Computed values

amorphous Si2N2O with 1.7 NH2, 3.4 OH and 3.4 NH per nm², etch step (*NH)2(*O)Si(OH) + HF(g) + NH3(g) → (*NH)(*O)SiF(OH) + *NH2 + NH3(g) (HF breaking the Si-N back bond, with NH3 as the proton's relay), at the Si that starts bonded to O at 1.62, O at 1.66, N at 1.70 and N at 1.73 Å, whose 1.73 Å bond breaks, 1.18 nm² cell | HSE06-D3(BJ)//r²SCAN+rVV10 (remark: its edge-sharing tetrahedra may be unusually reactive; one patch of a glass that a learned potential made; one site of one small amorphous model; the surface is metastable, as it has a lower form) | computed gap between the highest occupied and lowest unoccupied levels of the thin slab, surface states included, after the step and loss of any gaseous product 5.11 eV | slab HOMO energy vs. vacuum after reaction, with any gas-phase product removed -6.21 eV | bottom of the slab's unoccupied states relative to vacuum at the end of the step, with any evolved gas removed -1.09 eV
clean a-InGaZnO4 surface, etch step CH2F2(g) → CH2F (on 1 O) + F (on 2 Zn) (CH2F2 breaking its C-F bond), A_cell = 1.16 nm² | HSE06-D3(BJ)//r²SCAN+rVV10 (remark: one patch of a glass that a learned potential made) | computed thin-slab energy gap before the reaction step, taking surface states into account 2.99 eV | slab HOMO energy vs. vacuum before the reaction step -8.03 eV | slab conduction band minimum (CBM) including surface states, relative to vacuum, before reaction -5.04 eV | computed thin-slab bandgap (transition state, surface states included) 3.00 eV | computed thin-slab band gap including surface states with the products adsorbed 2.97 eV